Simulation summary

At the DFT-r2SCAN level, F-43m GaP containing 3.9×10²⁰ cm⁻³ of Zn_Ga defects (1.56% of Ga sites) (ordered doping, neutral -43m-symmetry centers, lattice parameters constrained to those of the undoped r2SCAN crystal) (remark: not checked against measurements) shows a mean radius R1 of the first coordination shell of Zn of 2.347 angstrom, an off-centre displacement of zinc of 0.00 angstrom and an average first-shell distance around the replaced atom in the undoped lattice of 2.361 angstrom.